First-principles data

[r²SCAN] Zn4SeS3 (space group P-43m): frequency of the lowest Γ-point optical mode (negative values denote imaginary frequencies) = 84.45 cm^-1, relative permittivity ε_r (electronic contribution, averaged over directions) = 5.667, birefringence (n_e − n_o) = 0.000